Calculated properties

Within r2SCAN+U+rVV10, AuVCl₆ (No. 148) is found to have a net spin moment of 0.0 μB/atom.

Within r²SCAN, Sc₄N (No. 64) is found to have a net spin moment of 0.6 μB/atom.

Within r²SCAN, LiZnP (No. 194) is found to have a net spin moment of 0.0 μB/atom.

BiSbSe₄ (No. 142) was studied in r2SCAN+rVV10, where its net spin moment equals 0.0 μB/atom.

Ag2Hg2GeO5 (C2) was studied in r²SCAN, where its net spin moment equals 0.0 μB/atom.

NdCuO₃ (No. 74) was studied in r2SCAN+U (remark: 4f moments left out), where its net spin moment equals 0.0 μB/atom.

Within r2SCAN+rVV10, Rh2Si2Se (P-3m1) is found to have a net spin moment of 0.0 μB/atom.

Within r²SCAN, AlOsO4 (P-421m) is found to have a net spin moment of 0.0 μB/atom.